compound; symmetry; case; functional; computed energy band gap [eV]
RbPbI2Br; Pmmm, no. 47; relaxed from Pmmm; GW (G₀W₀@LDA); 3.11
calcite-type SrCO3; -; uniaxial strain ε = +1.5% along [1-100]; HSE06@PBE; 6.58
CaSrNF; R3m; +0.5% biaxial strain in the (0001) plane; r²SCAN; 2.15
SnS; -; ultrathin sheet; SCAN; 1.60